First-principles data

We ran r²SCAN on HSE06 geometries on a defect pair of Li at the Al position and Si at the Al position in wurtzite AlN (charge 0, spin 1/2, about C1 symmetry, nucleus: Al with 4 N at 1.87 to 1.91 Å, 1.89 Å from the atom with the most spin, the lower in isotropic coupling's size of 2 such) (remark: the isotropic part lacks core polarization) and found that its isotropic component of the aluminum-27 hyperfine interaction is -25.4 MHz and its axial part b of the aluminum-27 hyperfine interaction (A∥ = A_iso + 2b) is 0.67 MHz.
When vanadium at the Al position in α-Al2O3 [R-3c] (charge 0, spin 1, about C3 symmetry, nucleus: Al with 6 O at 1.85 to 1.99 Å, 2.69 Å from the atom with the most spin) is calculated with DD-PBE0 on HSE06 geometries (remark: the isotropic part lacks core polarization), the isotropic component of the aluminum-27 hyperfine interaction is -0.93 MHz and the axial part b of the aluminum-27 hyperfine interaction (A∥ = A_iso + 2b) is 0.86 MHz.